Simulation summary

α-quartz SiO2 (10-10) slab, vicinal silanol coverage 7.6 nm⁻², etch step (*O)3SiF + H2O(g) → (*O)2SiF(OH) + *OH (H2O breaking the Si-O back bond), in-plane cell area of 1.31 nm² by r2SCAN+rVV10 -> Si-O distance at the transition state (a bond that the reaction forms) 1.77 Å, O-H distance at the transition state (a bond that the reaction forms) 1.28 Å, scissile O–H bond length in the transition structure 1.14 Å, scissile Si–O bond length in the transition structure 1.94 Å, lower bound for the imaginary wavenumber at the transition state 734 1/cm
amorphous Si2N2O with 1.7 × 10¹⁴ NH2/cm², 3.4 × 10¹⁴ OH/cm² and 3.4 × 10¹⁴ NH/cm², etch step (*O)Si(OH)3 + H2O(g) → *OH + Si(OH)4(g) (H2O breaking the last Si-O back bond; once the site has reacted with 2 H2O), at the Si atom initially coordinated to four O atoms at 1.62, 1.63, 1.63 and 1.68 Å, breaking the 1.68 Å bond, 1.18 nm² supercell by r2SCAN+rVV10 (remark: one patch of a glass that a learned potential made; one site of one small amorphous model; the surface is metastable, as it has a lower form) -> Si-O distance at the transition state (a bond that the reaction forms) 1.82 Å, O-H distance at the transition state (a bond that the reaction forms) 1.94 Å, scissile O–H bond length in the transition structure 0.98 Å, scissile Si–O bond length in the transition structure 2.21 Å